Crystal & Symmetry & System & Functional & Remark & Result \\
\hline
monoclinic hafnium dioxide & P2$_{1}$/c & nearest-neighbor Ta$_{\mathrm{Hf}}$–Mg$_{\mathrm{Hf}}$ pair, charge -2, spin 1/2, about C1 symmetry, nucleus: O with 1 Ta at 2.02 Å and 2 Hf at 2.06 to 2.11 Å, 2.02 Å from the atom with the most spin & r2SCAN on HSE06 geometries & in a test radical the isotropic part was over 25% off the all-electron value & ¹⁷O isotropic hyperfine coupling constant -0.48 MHz; ¹⁷O anisotropic HFCC A$_{aniso}$ (A∥ = A$_{iso}$ + 2A_aniso) -2.92 MHz \\
alpha-aluminium oxide & - & nearest-neighbor Zn$_{\mathrm{Al}}$–Hf$_{\mathrm{Al}}$ pair, charge +1, spin 1/2, about C1 symmetry, nucleus: O with 3 Al at 1.82 to 1.94 Å and 1 Zn at 1.92 Å, 3.09 Å from the atom with the most spin & DFT-HSE06 & HSE06, which gave the structure, may spread the hole too far & ¹⁷O isotropic hyperfine coupling constant -6.39 MHz; ¹⁷O anisotropic HFCC A$_{aniso}$ (A∥ = A$_{iso}$ + 2A_aniso) -11.7 MHz; e²qQ/h for ¹⁷O 2.73 MHz; asymmetry of the EFG tensor 0.65; Voronoi spin population of the atom 0.066 electrons; spin-up minus spin-down s occupation in the atom's PAW sphere 0.001 electrons \\